Computed values

r2SCAN+rVV10 predicts that Cmcm FeAl6(100) on R3m MoS2(0001), fit 2 (remark: this method failed a lab check: work of separation) has a work of separation of 0.694 J/m².